Formula  Symmetry  Method  Result
Ca2Ir2ZnGa3  Cm  r2SCAN  permittivity at 633 nm (ε1) -9.9; permittivity at 633 nm (ε2) 14
Hf2Pd3Zn2  C2/m, no. 12  r2SCAN  states at the Fermi level 0.41 per eV per atom
La8AuAl2  C2/m, no. 12  r2SCAN  field gradient Vzz (Al) -1.15 ×10²¹ V/m²; field gradient's asymmetry (Al) 0.50; quadrupole coupling size (Al) 4.09 MHz; highest NQR line (Al) 1.18 MHz
RbAgB2Br8  R-3, no. 148  r2SCAN+rVV10  electrons per atom (filled shells, Rb 4p) 6.0; band centre from the valence band top (filled shells, Rb 4p) -9.61 eV; electrons per atom (filled shells, Ag 4d) 9.9; band centre from the valence band top (filled shells, Ag 4d) -2.02 eV; electrons per atom (filled shells, B 2p) 2.2; electrons per atom (filled shells, Br 4p) 5.2
Sc3CuAl3Si2  P-62m, no. 189  r2SCAN  mean interband ε2 from 800 to 2500 nm 27
Ba5Bi2OS  P4/mmm, no. 123  r2SCAN+rVV10  electrons per atom (filled shells, Ba 5p) 5.9; band centre from the valence band top (filled shells, Ba 5p) -13.62 eV; electrons per atom (filled shells, Bi 6s) 1.8; band centre from the valence band top (filled shells, Bi 6s) -9.60 eV; electrons per atom (filled shells, Bi 6p) 4.8; band centre from the valence band top (filled shells, Bi 6p) -1.12 eV
C13H14N2O3S  P-1, no. 2  r2SCAN+rVV10  mean electron effective mass 4.50 electron masses
Ba8AgAu2P  P2/m, no. 10  r2SCAN  net spin moment (with spin-orbit coupling) 0.06 μB per formula unit
BaRh3Ga2  P6/mmm  r2SCAN  unscreened plasma energy of free electrons 5.22 eV; least unscreened plasma energy over polarisations 3.58 eV; lowest plasmon 11.81 eV; plasmonic quality −ε1/ε2 at 633 nm 0.32; sunlight absorbed by an opaque piece 39 %; daylight through a 10 nm film 36 %
RaCr(PO4)2  C2/m, no. 12  r2SCAN+U  field gradient Vzz (P) -2.27 ×10²¹ V/m²; field gradient's asymmetry (P) 0.68
Rh5Sn  Cmmm, no. 65  r2SCAN  colour CIELAB (L*) 86; colour CIELAB (a*) 1; colour CIELAB (b*) 2; colour CIELAB (C*) 2
Ti2RhPtCu2Al2  P-4m2  r2SCAN  plasma frequency 3.04 eV; rms Fermi velocity 2.67 ×10⁵ m/s; resistivity times mean free path 14.8 ×10⁻¹⁶ Ω m²; lowest plasma frequency 3.00 eV; highest plasma frequency 3.06 eV; resistivity times mean free path along best axis 14.3 ×10⁻¹⁶ Ω m²